- BaTiF6 (Fm-3m): LDA lowest optical phonon at the zone centre (negative if imaginary) -45.72 cm⁻¹